Computed values

Crystal & Space group & System & Method & Remark & Result \\
\hline
germanium-I & - & substitutional P impurity adjacent to a monovacancy, lattice parameters fixed at measured values, defect charge 0, total spin 1/2, approximate point group Cs & PBEsol on HSE06 geometries & probably depends on the cell's size; sensitive to the k-mesh & net spin on all the Ge atoms 0.99 electrons; net spin on all the P atoms 0.01 electrons \\
zinc blende SiGe & F-43m & Ta on the Si site, ordered alloy, -1 charge state, spin 1, nearly tetrahedral (Td) symmetry & DD-PBE0 on HSE06 geometries & - & net spin on all the Ge atoms 0.42 electrons; net spin on all the Si atoms 0.32 electrons; net spin on all the Ta atoms 1.26 electrons \\
rutile germanium dioxide & P42/mnm & Si on the Ge site adjacent to a missing O atom, q = +1, S = 1/2, approximately C_2v symmetry & PBEsol on HSE06 geometries & this charge is never the stable one & net spin on all the Ge atoms 0.48 electrons; net spin on all the O atoms 0.49 electrons; net spin on all the Si atoms 0.03 electrons \\
alpha-quartz silica & P3221 & Ge on the Si site adjacent to a Na interstitial defect, q = 0, S = 1/2, approximately C1 symmetry & PBEsol on HSE06 geometries & this charge is never the stable one & net spin on all the Ge atoms 0.47 electrons; net spin on all the Na atoms 0.00 electrons; net spin on all the O atoms 0.51 electrons; net spin on all the Si atoms 0.02 electrons \\
C-type yttrium oxide & - & Ge on the Y site, q = 0, S = 1/2, 6-fold coordinated Y site with a mean O–Y distance of 2.28 Å, approximate C3 symmetry & PBEsol on HSE06 geometries & this charge is never the stable one & net spin on all the Ge atoms 0.41 electrons; net spin on all the O atoms 0.53 electrons; net spin on all the Y atoms 0.06 electrons \\
monoclinic zirconia & - & Ge on the Zr site adjacent to Sr on the Zr site, q = -1, S = 1/2, approximately C1 symmetry & PBEsol on HSE06 geometries & this charge is never the stable one & net spin on all the Ge atoms 0.00 electrons; net spin on all the O atoms 1.01 electrons; net spin on all the Sr atoms 0.01 electrons; net spin on all the Zr atoms -0.01 electrons \\